1. diamond cubic Si, antimony-carbon pair (Sb<sub>Si</sub>–C<sub>Si</sub>), spin-polarized, total moment 0 μB at charge state +1 and 1 μB at charge state 0: HSE06 (remark: the pair isn't bound at some charges) transition level ε(0/+) measured from the VBM 1.02 eV, donor ionization energy (0/+) 0.12 eV
2. Cd-Se bond breaking by H<sub>3</sub>PO<sub>4</sub>(aq) in CdSe modeled as a Cd(OH)(H<sub>2</sub>O)<sub>2</sub>-SeH cluster, direct mechanism with no adduct intermediate, 3 additional explicit waters, etchant concentration 1 mol/L: PBE0-D3(BJ)/SMD//B3LYP-D4 (remark: this method missed its lab check; the change with temperature is unreliable; the metal has fewer neighbors than in many solids, so may react far more easily than its film; the metal may hold too few waters; ωB97M-V's barriers on metals are below measured ones) per-bond log10 TST rate (rate in s⁻¹) for 1 M etchant at T = 80 °C 4.5, per-bond log10 TST rate (rate in s⁻¹) for 1 M etchant at T = 160 °C 6.3
3. (110) face of copper with one hydrogen atom incorporated substitutionally in its first atomic layer, H at the vacancy edge, cost of creating the vacancy included: r²SCAN+rVV10 on rescaled rev-vdW-DF2 geometries (remark: the same calculation in rev-vdW-DF2 missed its lab check on pure metals; metastable, as the impurity lies lower away from the site) ΔE<sub>sub</sub> for H replacing Cu, gas-phase ½ H<sub>2</sub> and solid Cu references 0.10 eV, energy of segregation from the corresponding site 3.7 Å deep to this site (negative if favorable) -1.24 eV
4. bare cubic TaN(100), distorted, F atom (bonded to C; F-C 1.42 Å; one of 3 alike) of intact adsorbed hexafluorobutadiene, coverage 0.65 per nm²: RPBE ΔSCF on r²SCAN+rVV10 geometries (remark: its lab check passed, but had no case like this; the thin slab distorts; the surface is metastable, as it has a lower form; the slab is probably too thin, so it may be 0.4 eV off; at best metastable, as a reacted form is lower) binding energy of the F 1s photoemission line (zero at the Fermi level, calibrated using one measured line) 686.28 eV